Formula; Case; Method; Remark; Core-level Zr 3d5/2 binding-energy shift (relative to the substrate's own line) [eV]
monoclinic ZrO2(-111) hydroxylated to 4.5 bridged OH groups/nm²; "surface Zr atom (bonded to 6 O, and to Cl of the adsorbate; 1.7 Å below the adsorbate-free surface's top heavy atom) beside reacted HCl (split into Cl (on Zr) and H (on O)), surface concentration Γ = 0.75 nm⁻²"; PBEsol ΔSCF on r2SCAN+rVV10 geometries; "its lab check passed, but had no case like this; other products may be lower; less sure for a transition metal in a compound"; 0.12